Calculated properties

CaMg4Zn (space group Pmma, orthorhombic) was studied in r2SCAN, where its width of the energy range where the principal components of Re ε differ in sign equals 0.00 eV and its average interband contribution to Im(ε) in the 800–2500 nm range equals 44.
Hf2CTe (space group R3m) was studied in r2SCAN, where its width of the energy range where the principal components of Re ε differ in sign equals 0.00 eV and its average interband contribution to Im(ε) in the 800–2500 nm range equals 24.
ordered Zr0.5Ti2.5N2 (space group C2/m, monoclinic) was studied in r2SCAN, where its width of the energy range where the principal components of Re ε differ in sign equals 0.00 eV and its average interband contribution to Im(ε) in the 800–2500 nm range equals 37.
Ge3LaPd2 (space group I4/mmm, tetragonal) was studied in r2SCAN, where its width of the energy range where the principal components of Re ε differ in sign equals 0.00 eV and its average interband contribution to Im(ε) in the 800–2500 nm range equals 35.
Within r2SCAN, Ni2SnSb (space group P-6m2) is found to have a width of the energy range where the principal components of Re ε differ in sign of 0.00 eV and an average interband contribution to Im(ε) in the 800–2500 nm range of 23.
AlGa6Pd (space group C2/m, monoclinic) was studied in r2SCAN, where its width of the energy range where the principal components of Re ε differ in sign equals 0.00 eV and its average interband contribution to Im(ε) in the 800–2500 nm range equals 57.
Al3Ir2Mg (space group Cmmm, orthorhombic) was studied in r2SCAN, where its width of the energy range where the principal components of Re ε differ in sign equals 0.05 eV and its average interband contribution to Im(ε) in the 800–2500 nm range equals 7.4.
Nb6Mo5Ir (space group Immm) was studied in r2SCAN, where its width of the energy range where the principal components of Re ε differ in sign equals 0.00 eV and its average interband contribution to Im(ε) in the 800–2500 nm range equals 51.